* chalcostibite copper antimony disulfide in Pnma, #62, vanadium-for-antimony substitution, sublattice concentration 1/8: r2SCAN net spin moment of the cell 2 μB, largest spin moment on one atom 1.952 μB
* AsP3 in R3: LDA elastic constant C44 48.24 GPa, Poisson's ratio (Hill average) 0.302, longitudinal speed of sound in a polycrystal 4.620 km/s, transverse speed of sound in a polycrystal 2.461 km/s, elastic Debye temperature 305.8 K
* rhombohedral RbNaTlBi in R3m, #160, (11$\bar{2}$0)-oriented surface, d$_{slab}$ = 5.3 Å: r2SCAN electron affinity 1.61 eV
* CaZnGe in P-6m2, neutral Zn vacancy (site 1 of 2), 36-atom cell: mBEEF (remark: doubtful: the average over energy may be far from the value at the Fermi level itself, and can even change the other way) density of states within about 0.4 eV of the Fermi level 0.275 states/eV per atom
* monoclinic CoPdNi$_3$ in Cm, #8, (010)-oriented surface, d$_{slab}$ = 6.4 Å: HSE06 theoretical band gap 0.00 eV
* Sc2VIr5B2 in P4/mbm, C substituting for B, 1 in 8: PBEsol (remark: doubtful) net spin moment of the cell 1.888 μB
* rhombohedral TaNbV$_2$O$_6$ in R3, #146, tungsten-for-vanadium substitution (site 1 of 2), sublattice concentration 1/8: PBEsol substitution energy 2.21 eV
* CdHg2Zn2Se5 in I-4m2: PBEsol (remark: without LO-TO splitting) highest zone-center phonon 211 cm-1
* Ag2SnSbTe4 in P2/m, neutral Ag-on-Sb antisite, 32-atom cell, from the pure elements: HSE06 (remark: doubtful: it includes the strain energy of another functional's geometry) formation energy 0.40 eV
* La2PbSnO6 in R3: r2SCAN lattice constant a 6.020 Å, lattice constant c 15.52 Å
* monoclinic Ti$_4$C$_2$O in C2/m, #12, (001)-oriented surface, d$_{slab}$ = 13.9 Å: r2SCAN+D3(BJ) theoretical band gap 0.00 eV
* tetragonal Nb$_2$Mo in I4/mmm, #139, (001)-oriented surface, d$_{slab}$ = 14.6 Å: r2SCAN work function 3.78 eV
* BaNi$_2$Si, (100) film, thickness ≈ 10 Å, Ca substituted for the outermost Ba: HSE06 density of states within about 0.2 eV of the Fermi level 0.293 states/eV per atom
* tetragonal Ti$_5$TaCo$_4$ in P4/mmm, #123: EAM (force field) bulk modulus 127 GPa
* trigonal La$_6$Ag$_2$Zn in P$\bar{3}$m1, #164, (11$\bar{2}$0)-oriented surface, d$_{slab}$ = 10.9 Å: r2SCAN mean distance to the nearest neighbour 3.126 Å, distance between the film's outermost nuclei 8.929 Å, shortest distance between two atoms 3.074 Å
* monoclinic KTlTe$_5$ in Cm, #8, neutral native tellurium interstitial, 28-atom supercell, elemental reference states: HSE06 (remark: doubtful: it includes the strain energy of another functional's geometry) formation energy 1.58 eV
* Mg5In in Cmmm, neutral Mg-on-In antisite, 36-atom cell: SCAN density of states within about 0.4 eV of the Fermi level 0.435 states/eV per atom
* monoclinic V$_5$Mn$_6$Ga in C2/m, #12, tantalum-for-vanadium substitution (site 2 of 3), sublattice concentration 1/10: r2SCAN (remark: doubtful) lattice constant a 7.336 Å, lattice constant b 12.74 Å, lattice constant c 4.243 Å, mean distance from the doped site to its 14 nearest neighbours 2.790 Å, change in volume per atom 0.795 %
* tetragonal Nb$_4$VRu in P4/mmm, #123, palladium-for-ruthenium substitution, sublattice concentration 1/4: AM05 (remark: doubtful: it includes the strain energy of another functional's geometry) substitution energy 0.58 eV
* IrRhZnSi in F-43m: PBEsol density of states within about 0.4 eV of the Fermi level 0.459 states/eV per atom
* YMnAlS4 in Imma, Sn substituting for Al, 1 in 4: r2SCAN+rVV10 (remark: not the ground state; doubtful: the moment doesn't fit the electron count, so bands are partly filled on this k-mesh) net spin moment of the cell 19.35 μB, largest spin moment on one atom 4.448 μB
* rhombohedral FeCo$_3$ in R$\bar{3}$m, #166: MEAM (force field) volume 11.3 Å³/atom
* hexagonal Pt$_2$Si$_3$ in P6$_3$/mmc, #194, gallium-for-silicon substitution (6-fold site), sublattice concentration 1/24: PBEsol substitution energy -0.46 eV
* hexagonal Pt$_5$Al in P$\bar{6}$2m, #189: LDA density of states within about 0.4 eV of the Fermi level 0.959 states/eV per atom